slab of Ge(111) whose top-layer atoms are each capped with one H, etch step (*Ge)GeBr3 → *GeBr + GeBr2(g) (GeBr2 leaving), simulation cell of 1.25 nm² by rev-vdW-DF2//r²SCAN+rVV10 (remark: r2SCAN+rVV10 missed its lab check on barriers) => activation energy barrier 0.81 eV, effective activation energy E_a,eff (largest rise from any state to any subsequent state, desorption included) 0.82 eV
amorphous In-Ga oxide (In:Ga = 1:1), O atom (bonded to 3 Ga; 3.94 Å from the defect) at an O vacancy (charge +2; the missing O was bonded to 1 In and 2 Ga; nearest metals Ga at 2.1 Å, In at 2.3 Å, Ga at 2.4 Å, Ga at 3.0 Å and In at 3.5 Å) by r²SCAN (remark: not checked against measurements; a learned potential made the glass; without the cell's charged background, about 0.2 eV higher per unit of positive charge; with the core hole its sign may differ) => initial-state O 1s core-level shift (CLS) from the mean O binding energy in the defect-free film 0.41 eV, defect-induced initial-state shift in the O 1s binding energy of the same atom 0.07 eV
zinc blende ZnO with Co on 4.17% of the cation sites, stress-free, one quasi-random Zn46Co2O48 cell by r²SCAN+rVV10 => average Bader charge per Zn atom 1.28 e, average Bader charge per Co atom 1.28 e, average Bader charge per O atom -1.28 e
tetragonal (P42/nmc) phase of Hf0.25Zr0.75O2 doped with Ga on 12.5% of cation sites, with 3.12% of the O sites vacant for charge compensation, σ = 0, single SQS configuration, Zr21Hf7Ga4O62 by r²SCAN+rVV10 (remark: the tetragonal cell is distorted, and is tetragonal only on average) => Ga effective coordination number 4.3, average bond length of Ga 1.894 angstrom, Zr effective coordination number 6.6, average bond length of Zr 2.145 angstrom, Hf effective coordination number 6.7, average bond length of Hf 2.134 angstrom
Mo2C [Pbcn], vacancy-mediated calcium diffusion, substituting for Mo, with an Mo vacancy partner, cell setting a < c < b by r²SCAN => Bader charge on Ca in the most stable configuration 1.30 e, magnetic moment of the calcium atom in the minimum-energy configuration 0 Bohr magnetons, defect relaxation volume in the ground state -0.5 Å^3, shortest Ca-C distance in the lowest-energy state 2.56 angstrom, shortest Ca-Mo distance in the lowest-energy state 2.76 angstrom
gas-phase protolysis InCp + HBr → InBr + CpH by transition-state theory with Eckart tunneling on ωB97M-V//ωB97X-D3(BJ) (remark: this method missed its lab check on rates) => log10 of the fraction of collisions leading to reaction at 100 °C (high-pressure limit) -8.8, log10 of the fraction of collisions leading to reaction at 200 °C (high-pressure limit) -7.7, log10 of the fraction of collisions leading to reaction at 300 °C (high-pressure limit) -6.9, log10 of the fraction of collisions leading to reaction at 400 °C (high-pressure limit) -6.4
a free-standing (001) film of 10 cation layers cut from rutile (P42/mnm) TiO2, 2×2 cell, with 8 HF taken up on each face per 84 Å² cell by r²SCAN+rVV10 (remark: not checked against measurements; sensitive to the arrangement of H) => absolute electrostatic potential energy difference between the vacuum regions on either side of the slab 0.03 eV, ΔIP vs. bare film (bulk VBM reference, mean of both surfaces) 1.71 eV
amorphous phase of In-Ga-Zn-O with 2:3:1 cation stoichiometry, O atom (of a hydroxyl; neighbours In at 2.09 Å (which has 6 O), Ga at 2.15 Å (5 O), In at 2.29 Å (6 O); H at 0.978 Å; 0.98 Å from the defect) at interstitial H (charge +1; as a hydroxyl; nearest metals Ga at 2.5 Å, In at 2.6 Å, Ga at 2.7 Å, In at 2.9 Å and Ga at 2.9 Å), broadening width 1 eV, energies corrected to reproduce the experimental peak in ZnO by r²SCAN with a full core hole (remark: not checked against measurements; a learned potential made the glass) => X-ray absorption cross-section σ at O K-edge peak 1 of 2 1.08 Mb, O K-edge XAS peak cross-section (peak 2 of 2) 1.12 Mb
bare Cu2O (111) substrate, Si atom (in C8H21N2Si; bonded to H and 2 N, and to O of the surface) of reacted SiH2(NHtBu)2 (split into C8H21N2Si (on Cu and O) and OH (with O from the slab, with no bond to the surface)), θ = 0.81 nm⁻² by PBEsol ΔSCF on r²SCAN+rVV10 geometries (remark: its lab check passed, but had no case like this; another termination may be more stable; the surface is metastable, as it has a lower form; includes a rearrangement of the slab; other products may be lower) => Si 2p3/2 core ionization energy (relative to the vacuum level of the surface with no adsorbate, calibrated using one experimental peak) 106.80 eV
sliding parallel MoSi2N4 bilayer, from AbBcBbA BcCaCcB to AbBcBbA CaAbAaC stacking, in-plane lattice strained +4% along both axes, site letters run upward, cations lowercase and anions uppercase by LDA (remark: not checked against measurements) => lattice parameter fixed to that of the isolated monolayer at the same strain 2.994 angstrom, change in the electrostatic potential offset (upper vacuum plateau minus lower) -452.3 mV, 2D ferroelectric polarization (half the magnitude of the out-of-plane dipole change per area on switching) 2.002 pC/m, activation energy for interlayer sliding 15.01 meV per unit cell, interlayer sliding barrier per unit area 1.934 meV/Å^2, maximum interfacial shear stress between the sliding layers 565 MPa
Cl occupying the oxygen site in a-InGaZnO4 cooled from the melt at 270 K/ps, averaged over sites by HSE06 (relaxed in HSE06) (remark: a learned potential made the glass; not checked against measurements) => ΔE for filling V_O with ½Cl2 (q = 0 → +1, E_F = E_CBM, negative if favorable) -1.88 eV
zinc blende GaP, nitrogen dopant on a phosphorus site complexed with an oxygen dopant on a phosphorus site, charge 0, Cs symmetry, local vibrational mode: the 4th highest of 5 by r²SCAN => Δω_harm (¹⁶O → ¹⁸O at the defect O) -21.4 cm⁻¹
antipolar Pbca phase of Hf0.5Zr0.5O2 with Zn substituted on 3.12% of the cation sites and 1.56% of the O sites vacant for charge compensation, on a (111) polar-phase template at +2% epitaxial strain, in its own energetically favored orientation, one Zr16Hf15ZnO63 quasirandom configuration by PBEsol (remark: not checked against measurements) => ΔE vs. polar Pca21 film 2.7 meV per formula unit
fluorinated (111) surface of cubic bixbyite Y2O3, 3.1 F atoms/nm², reaction Y* + 3 F* + 2 Si(CH3)3(OCH3)(g) → Y vacancy + YF(OCH3)2(g) + 2 SiF(CH3)3(g) at a top Y atom (originally bonded to 3 O and 3 F), surface area of 1.94 nm² per cell by RPBE//r²SCAN+rVV10 (remark: r2SCAN+rVV10 missed its lab check on which materials etch) => overall energy of reaction per atom etched 6.08 eV
amorphous phase of In-Ga-Zn-O with 3:1:1 cation stoichiometry, nearest metal to an H on metal at an O vacancy holding one H (charge -1; with two electrons trapped on metals) by r²SCAN ΔSCF (remark: not checked against measurements; a learned potential made the glass; most sites may ionize in a larger cell; some sites include a lasting rearrangement of the glass; most sites are probably less stable than at charge +1) => site-to-site variation (1σ) in the Ga 2p core-level shift across the 5 sites where the atom in question is Ga 0.26 eV, site-to-site variation (1σ) in the In 3d core-level shift across the 11 sites where the atom in question is In 0.19 eV
HfN [Fm-3m], free-standing 1.17 nm thick (111) film, 9 atomic layers, both faces Hf-terminated by PBEsol on rescaled r²SCAN geometries (remark: functionals differ widely on its moments; another spin state competes) => largest atomic moment, m_max 0.00 Bohr magnetons